ordered GeSe$_{0.5}$Te$_{0.5}$, two-dimensional crystal by r²SCAN+rVV10 -> valence band maximum below the vacuum level 4.33 eV